Simulation summary

Task: estimate the HSE06 ΔSCF on r2SCAN+rVV10 geometries result for a C atom (in CH5AlN; bonded to 3 H and Al) of the adsorbed product of the step O-AlMe2* + NH3 → O-AlMe(NH2)* + CH4 (earlier: AlMe3 monomer binds at O-H and loses Me as CH4) on (101)-oriented α-cristobalite SiO2 with a single-silanol surface concentration of 4.9 × 10¹⁴ cm⁻² (surface coverage 0.61 nm⁻²) (remark: its lab check passed, but had no case like this; the product may have lower forms).
Answer: EB(C 1s) (adsorbate-free surface E_vac = 0, calibrated to one experimental line) 289.09 eV

Q: What does DFT-r2SCAN give for interstitial sulfur (S_i) diffusion in monoclinic Ga2O3 (path: the lowest for long-range travel along one line, charge +2) (remark: not checked against measurements)?
A: The migration energy barrier is 0.88 eV.

Q: What does RPBE on rescaled r2SCAN geometries give for an additional Cl atom in a-Ta4N5 (in one cell, at the most stable site, with nearby atoms Ta 2.52, Ta 2.54, N 2.65, N 2.65, N 2.73, Ta 2.73, Ta 2.96, Ta 3.17, Ta 3.20 Å away, without zero-point energy) (remark: not checked against measurements; the glass itself settled at a site, which makes this unsure; a most stable site has a host atom moved to another place, and a lower one may have been missed; a learned potential made the glass)?
A: The solution energy E_sol at the lowest-energy site (per atom, referenced to Cl2 gas) is 0.02 eV.

Task: estimate the one-shot HSE06 on r2SCAN+rVV10 orbitals and geometries result for a free-standing (101) slab of tetragonal (P42/nmc) Hf0.5Zr0.5O2 with 6 cation layers (layered order with alternate Hf and Zr planes, 3.6 × 3.6 × 5.2 Å reference cell for indices, 1×2 in-plane repeat, no surface passivation) (remark: not checked against measurements).
Answer: surface energy (mean of both faces) 1.14 J m-2, ΔE vs. bulk monoclinic (P21/c) 393.3 meV per cation and parent bulk phase energy with the monoclinic (P21/c) bulk set to zero 125.9 meV per cation

Q: What does r2SCAN on r2SCAN+rVV10 geometries give for an I atom (bonded to Hf, and to Ru of the surface) of intact adsorbed HfI4 on Ru(0001) with a quarter monolayer of atomic oxygen adsorbed at hcp hollows in a (2×2) arrangement (surface coverage 0.99 nm⁻²) (remark: partly dissociated, with a bond stretched by over 18%; a bond of the surface opens)?
A: The ground-state Bader charge of I is -0.37 e, the Bader charge on I in the core-hole state, including the charge of the hole is 0.04 e and the core-hole-induced increase in the adsorbate's Bader electron count (overestimates CT) is 0.71.

Task: estimate the PBEsol on r2SCAN+rVV10 geometries result for 180° domain wall on (100) in ferroelectric orthorhombic Pca2_1 Hf0.5Zr0.5O2 with Al substituted for Hf at the wall (with the tetragonal pattern reversed and the polar layers in register, cations ordered in planes that alternate along c, charge -1, defect at (0, 0, 0) of the non-polar parent's cell, one defect per 51 Å² of wall) (remark: not checked against measurements; uncorrected for its images' field, which can attract the wall).
Answer: abs(E_domain 1 − E_domain 2) of the defect 0.001 eV

Task: estimate the r2SCAN+rVV10 result for the removal of one surface atom as CuH(g) on initially bare Cu(110), after adsorbing 1.4 H per nm² (0.72 nm² cell) (remark: not checked against measurements; an upper bound).
Answer: E_removal (easiest site found, any ligands from the surface) 4.16 eV

Task: estimate the ωB97M-V/C-PCM//B3LYP-D4 result for the oxidation by aqueous Br2 of the Si–Si bond in silicon modeled as a Si(OH)3–SiH3 cluster (etchant conc. 1 M, single-step oxidation, 3 added explicit H₂O) (remark: this method missed its lab check; a structure keeps a stray imaginary mode).
Answer: ΔG of the reactant complex vs. separated reactants (25 °C) 22.5 kJ/mol

Task: estimate the RPBE result for the Si-terminated fluorite CoSi2(111) / 8.2 H atoms per nm² / Si-terminated fluorite CoSi2(111) junction (listed from the bottom up, close-packed rows parallel, the two leads aligned) (remark: the same calculation in r2SCAN missed its lab check; an idealized interface).
Answer: W_sep at the weakest cut 1.75 J m-2

Task: estimate the DFT-r2SCAN result for an O atom (bonded to 3 Ga; to 3 Ga and 1 Zn without the defect; 3.94 Å from the defect) at interstitial H (charge -1; as H on metal; nearest metals Zn at 1.9 Å, In at 1.9 Å, Ga at 2.6 Å, In at 2.8 Å and Zn at 2.8 Å) in amorphous indium gallium zinc oxide with an atomic ratio of In:Ga:Zn = 1:3:2 (remark: not checked against measurements; a learned potential made the glass; usually not the lowest form at this charge; includes a lasting rearrangement of the glass; without the cell's charged background, about 0.2 eV higher per unit of positive charge; with the core hole its sign may differ).
Answer: initial-state O 1s binding energy relative to the average for oxygen in the defect-free film -0.06 eV and O 1s BE shift (initial state only, same atom, defective minus pristine) 0.01 eV

Task: estimate the harmonic transition-state theory on optB88-vdW//rev-vdW-DF2 result for the reaction of adsorbed MoOCl4 with adsorbed B to give adsorbed MoOCl3 and adsorbed BCl on Mo(110) pre-covered with 23.2 B atoms per nm² (in-plane cell area 1.12 nm²) (remark: the same calculation in rev-vdW-DF2 missed its lab check on clean surfaces' barriers; the barrier may be too high, as the path starts above the reactants' lowest state; DFT didn't follow the whole path).
Answer: base-10 logarithm of the per-site reverse rate constant in s⁻¹ at 300 °C and unit coverages -9.2

Task: estimate the LAK on r2SCAN geometries result for an In atom (neighbours O at 2.09, 2.12, 2.12, 2.29 and 2.34 Å; nearest metal Zn at 3.10 Å; 2.35 Å from the defect) at an O vacancy (charge +1; the missing O was bonded to 2 In, 1 Ga and 1 Zn; nearest metals Ga at 1.8 Å, Zn at 2.3 Å, In at 2.4 Å, In at 3.1 Å and Ga at 3.7 Å) in a-InGaZnO4 at a low density of 5.24 g/cm³ (remark: not checked against measurements; a learned potential made the glass; the isotropic part lacks core polarization; this form is never the stable one in HSE06).
Answer: A_iso(¹¹⁵In) 160 MHz, ¹¹⁵In HFCC (smallest-magnitude principal component) 154 MHz, principal value of A(¹¹⁵In) with the second-largest magnitude 158 MHz and largest-magnitude eigenvalue of the In-115 hyperfine matrix 168 MHz

Q: What does DFT-HSE06 give for a titanium atom occupying a hafnium lattice site (Ti_Hf) in monoclinic HfO2 in P2_1/c (charge +1, spin 1/2, about C1 symmetry, nucleus: Hf with 7 O at 2.03 to 2.23 Å, 2.23 Å from the atom with the most spin) (remark: hardly checked against measurements for such a metal; the isotropic part lacks core polarization)?
A: The isotropic hyperfine coupling constant of ¹⁷⁷Hf is -14.0 MHz and the b(¹⁷⁷Hf) in A∥ = a + 2b is -0.66 MHz.

Q: What does ωB97M-V//ωB97X-D3(BJ) give for gaseous PdO2 (name: palladium dioxide) (remark: a ground state's spin is unsure; spin-contaminated)?
A: The oxygen 2p content of the orbital vacated by vertical electron removal is 86 %, the palladium 4d content of the orbital vacated by vertical electron removal is 13 % and the RMS radius of the orbital vacated by vertical ionization is 1.2 Å.

Task: estimate the r2SCAN+rVV10 on rescaled rev-vdW-DF2 geometries result for O-substituted NbSi2(10-12) (Si-terminated, one Si → O, site depth 0.4 Å) (off-site relaxation of O) (remark: the same calculation in rev-vdW-DF2 missed its lab check on pure metals).
Answer: E_sub (O from H2O(g) − H2(g), Si to Si(s)) -0.58 eV and ΔE_seg (this site minus the equivalent site at 4.1 Å depth) -3.24 eV

Task: estimate the PBEsol ΔSCF on r2SCAN+rVV10 geometries result for a surface Al atom (bonded to 5 O, and to N of the adsorbate; 1.8 Å below the adsorbate-free surface's top heavy atom) beside intact adsorbed SiH(NMe2)3 on amorphous Al2O3 with a surface OH density of 7.2 nm⁻² (surface coverage 0.90 nm⁻²) (remark: its lab check passed, but had no case like this; one small patch, and a learned potential made the glass; the surface is metastable, as it has a lower form).
Answer: Al 2p3/2 BE shift from the substrate signal 0.59 eV

Q: What does ωB97M-V/SMD//B3LYP-D4 give for the HCl-induced splitting of the Si–N bond in a water-solvated silicon nitride cluster (SiF3-NHSiH3) (associative route in 1 M pre-associated etchant with 3 extra explicit solvent waters) (remark: this method missed its lab check; the change with temperature is unreliable; ωB97M-V's Si-N barriers are far below those from measured etch rates)?
A: The effective activation Gibbs energy at 80 °C (maximum rise above the lowest preceding minimum, reactants and off-path minima included) is 61.6 kJ/mol and the log10 of the Eyring rate constant per bond (s⁻¹) at 80 °C and 1 M preassociated etchant is 3.8.

Task: estimate the DFT-PBEsol result for Ca:Hf0.5Zr0.5O2 in the antipolar Pbca phase, 3.12 cation% Ca, with compensating V_O on 1.56% of O sites (coherent with the (001) plane of the polar phase at +1% biaxial strain, in its own most stable orientation, one SQS supercell (Zr16Hf15CaO63)) (remark: not checked against measurements).
Answer: ΔE relative to the polar Pca2_1 film -16.4 meV per formula unit

Task: estimate the PBEsol + Boltzmann transport with a constant relaxation time result for Nb4CuSi in P4/mcc (at the r2SCAN equilibrium geometry) (remark: the same calculation in r2SCAN missed its lab check on Hall coefficients for a constant mean free path; the mean Hall coefficient's sign depends on the scattering that is assumed; so anisotropic that a polycrystal's value can lie far from the mean).
Answer: 295 K ordinary Hall coeff. (low field, B along a, − for electrons, + for holes) -2.30 ×10⁻¹⁰ m³/C, weak-field ordinary Hall constant at 295 K for a c-axis field (positive if hole-like) 0.941 ×10⁻¹⁰ m³/C and directional mean of the ordinary Hall coefficient for ωcτ ≪ 1 at 295 K (RH < 0 for electrons) -1.22 ×10⁻¹⁰ m³/C

Q: What does r2SCAN-D4//ωB97X-D3(BJ) give for the gas-phase dissociative ionization e⁻ + HfCpH → HfCp + H⁺ + 2 e⁻ (remark: not checked against measurements; a ground state's spin is unsure; a structure keeps a stray imaginary mode)?
A: The thermochemical reaction threshold ΔE(0 K) is 16.71 eV.

Task: estimate the r2SCAN-D4//ωB97X-D3(BJ) result for gaseous Rh(PMe3)⁺ (triplet, cation of: (trimethylphosphine)rhodium) (remark: the singlet is spin-contaminated, so the true gap may differ much).
Answer: E(singlet) − E(triplet) 0.23 eV

Task: estimate the harmonic transition-state theory on r2SCAN+rVV10//rev-vdW-DF2 result for the reaction Rh(EtCp)* → Rh(cyclo[C(CHCH3)CHCHCHCH])* + H* on Rh(111) precovered with 3.0 I per nm² (1.01 nm² cell) (remark: the same calculation in rev-vdW-DF2 missed its lab check on clean surfaces' barriers; the slab's lower magnetic state isn't used).
Answer: log10 k_fwd (s⁻¹) at 200 °C 5.3, log10 k_fwd (s⁻¹) at 300 °C 6.5, log10 k_fwd (s⁻¹) at 400 °C 7.5 and base-10 logarithm of the per-site reverse rate constant in s⁻¹ at 300 °C and unit coverages 3.5

Task: estimate the optB88-vdW//rev-vdW-DF2 result for MoONCl3* → MoOCl3* + N* on the Mo/N-terminated β-Mo2N(001) surface (remark: the same calculation in rev-vdW-DF2 missed its lab check; the saddle has no imaginary mode on a rigid slab; the program warned about an electronic state).
Answer: forward barrier Ea,fwd, referenced to the adsorbed reactant 1.55 eV

Q: What does DFT-HSE06 give for Mn on Mo's site beside a vacancy of Te in free-standing monolayer 2H-MoTe2 (remark: a hybrid suits the metal reservoir poorly; not checked against measurements)?
A: The formation energy when neutral (from α-Mn, bcc Mo and solid Te) is 2.72 eV.

Q: What does RPBE//rev-vdW-DF2 give for cyclo[CH2CH2CH2CHCH]/TiSi(210) (Si termination, b < c < a) (remark: the same calculation in rev-vdW-DF2 missed its lab check)?
A: The adsorbate binding energy (negative = attractive) is 0.06 eV and the formation energy relative to CH4(g) and H2(g) is 5.43 eV.

Q: What does DFT-r2SCAN give for the jump of one solute Cu atom into a neighboring Au vacancy in Au in Fm-3m (2.92 Å jump with fractional vector 0, 0.5, 0.5) (remark: not checked against measurements)?
A: The migration energy Em is 0.42 eV.

Q: What does ωB97X-D3(BJ) give for gaseous RuI2(CO)4 (name: tetracarbonyldiiodoruthenium)?
A: The largest ∠C–Ru–I is 177 deg and the bond angle ∠(I–Ru–I) is 92 deg.

Q: What does r2SCAN+rVV10//rev-vdW-DF2 give for SiHI adsorbed on Si-terminated TiSi2(111) (Strukturbericht C54) (remark: the same calculation in rev-vdW-DF2 missed its lab check)?
A: The ΔEf (vs. SiH4(g), HI(g), H2(g)) is -1.39 eV.

Task: estimate the scalar-relativistic ωB97M-V result for an isolated pair of neutral He and Rh atoms (lowest electronic state found, relative to the separate atoms) (remark: not checked against measurements).
Answer: pair interaction energy at an interatomic distance of 0.3 Å 799.6 eV, pair interaction energy at an interatomic distance of 0.35 Å 557.5 eV, pair interaction energy at an interatomic distance of 0.4 Å 393.6 eV, pair interaction energy at an interatomic distance of 0.45 Å 281.7 eV, pair interaction energy at an interatomic distance of 0.5 Å 204.6 eV and pair interaction energy at an interatomic distance of 0.6 Å 113.0 eV

Task: estimate the HSE06+D3(BJ)//r2SCAN+rVV10 result for a 6-atom Cu cluster on Si0.5Ge0.5(100)-(2×1), with one H on each dimer atom (unreacted with the surface) (remark: the same calculation in r2SCAN+rVV10 missed its lab check; a larger cell may hold a lower, longer shape; rests on an intact structure that is metastable against reacting with the surface; the flat form isn't level).
Answer: energy of the heaped or upright form less the flat-lying form -0.23 eV

Task: estimate the rev-vdW-DF2 result for the band of the rock of NH2 bonded to Si (mixed with the rock of CH3 bonded to Si; one mode per cell) at the reacting site after the step N-H* + SiMe3Cl → N-SiMe3* + HCl on β-Si3N4(0001) with 6.0 NH2 and 6.0 NH per nm² (1.5 nm² cell) (remark: such values missed their lab check in r2SCAN+rVV10; the product may have lower forms).
Answer: harmonic frequency 830 cm⁻¹

Q: What does r2SCAN+rVV10 give for a free-standing ZrO2 slab (parent phase: polar orthorhombic Pca21, orientation: (111), cation layers: 5) (polar axis c, positive face has 1 O swapped out for N and negative face gains an equal number of H⁺ per 46 Å² cell) (remark: not checked against measurements; sensitive to the arrangement of H; the k-mesh can miss a band edge)?
A: The bulk-referenced electron affinity (positive polarization face) is 2.46 eV and the bulk-based EA of the negatively polarized surface is 2.05 eV.